1. Zr2TaS6, neutral v_Zr in a sheet, 27-atom simulation cell, with respect to the elemental phases: rev-vdW-DF2 (remark: doubtful: it includes the strain energy of another functional's geometry) defect formation energy 5.94 eV